DFT results

We ran optB86b-vdW on r²SCAN geometries on Co replacing C (Co_C) in C1 N1 Ti2 (I4₁/amd, No. 141) (an ordered alloy) (remark: not checked against measurements) and found that its heat of solution of cobalt (references: bulk Co, diamond-phase carbon) is 3.93 eV. We ran PBEsol on r²SCAN geometries on an additional aluminum atom in the amorphous GeO₂ matrix (charge +3, Fermi level at mid-gap, mean over cells' lowest sites) (remark: not checked against measurements; a learned potential made the glass) and found that its incorporation energy with respect to bulk Al is -2.28 eV and its incorporation energy relative to an isolated Al atom is -6.09 eV.